Calculated properties

crystal; symmetry; system; theory; remark; result
orthorhombic caesium aluminium hydride; -; electron transport; r2SCAN + spin-orbit coupling; -; "Seebeck coefficient (1e+18 cm⁻³ doping, 900 K) -762 uV/K; Seebeck coefficient (1e+19 cm⁻³ doping, 900 K) -563 uV/K; Seebeck coefficient (1e+20 cm⁻³ doping, 900 K) -365 uV/K; Seebeck coefficient (1e+21 cm⁻³ doping, 900 K) -168 uV/K"
2H-niobium(IV) selenide; -; -; r2SCAN+rVV10; -; "thermal expansion coefficient along the a axis at 300 K 7.2 10⁻⁶/K; linear thermal expansion coefficient α_b at 300 K 7.2 10⁻⁶/K; α_c(300 K) 12.2 10⁻⁶/K"
4H-Ge; P63/mmc; electrons; r2SCAN + spin-orbit coupling; The undoped crystal's own electrons and holes change the coefficient by 10 μV/K or more up to 10¹⁹ per cm³ at 600 K and up to 10¹⁹ at 900 K, and the second set's often at heavier doping and lower temperature too. Those values hang on the gap, and on giving electrons and holes the same relaxation time. r2SCAN usually makes a gap too narrow. HSE06 gives these bands a gap of 0.53 eV; "Seebeck coefficient (1e+18 cm⁻³ doping, 600 K) -228 uV/K; Seebeck coefficient (1e+19 cm⁻³ doping, 600 K) -252 uV/K; Seebeck coefficient (1e+20 cm⁻³ doping, 600 K) -170 uV/K; Seebeck coefficient (1e+21 cm⁻³ doping, 600 K) -73 uV/K"
ZnLaSbO; No. 129; -; r²SCAN; -; "average frequency weighted by the La partial VDOS 123 cm-1; average frequency weighted by the Zn partial VDOS 120 cm-1; average frequency weighted by the Sb partial VDOS 111 cm-1; average frequency weighted by the O partial VDOS 339 cm-1"
chalcopyrite AgGaS2; I-42d; -; r²SCAN; -; "Frohlich parameter (hole) 0.86; Frohlich parameter (electron) 0.41"
MnCaBaSe3; No. 63; -; HSE; -; "electronic contribution to the dielectric constant 5.28; refr. index 2.30; optical birefringence 0.068; R (below E_g) 0.155; optical polarizability 23.1 Å³ per formula unit"
Na2Er2O(BO3)2; P21/c; -; r²SCAN; -; isochoric specific heat capacity (298 K) 0.444 J g⁻¹ K⁻¹
sulvanite-type copper tantalum sulfide; -; -; r²SCAN; -; "root-mean-square displacement of Cu along one axis at 0 K 0.052 Å; root-mean-square displacement of Ta along one axis at 0 K 0.030 Å; root-mean-square displacement of S along one axis at 0 K 0.050 Å"
Ta2Ba3O8; No. 166; -; r²SCAN; -; "calculated smallest direct gap 5.28 eV; calculated electronic band gap E_g with SOC included 5.21 eV"
SnMgBi2O6; No. 146; -; r²SCAN; signs depend on the cell's orientation; "piezoelectric tensor component e11 -0.02 C/m2; piezoelectric tensor component e14 0.25 C/m2; piezoelectric tensor component e15 2.59 C/m2; piezoelectric tensor component e22 1.71 C/m2; piezoelectric tensor component e31 2.49 C/m2; piezoelectric tensor component e33 2.50 C/m2"
LGS; No. 143; electron transport; HSE06 + spin-orbit coupling; -; "maximum power factor divided by relaxation time at 300 K 2.7 ×10¹⁰ W/(m K² s); maximum power factor divided by relaxation time at 600 K 8.5 ×10¹⁰ W/(m K² s); maximum power factor divided by relaxation time at 900 K 16 ×10¹⁰ W/(m K² s)"
Sc3GeN; No. 127; -; r²SCAN; -; "root-mean-square displacement of Sc along one axis at 298 K 0.082 Å; root-mean-square displacement of Ge along one axis at 298 K 0.089 Å; root-mean-square displacement of N along one axis at 298 K 0.069 Å"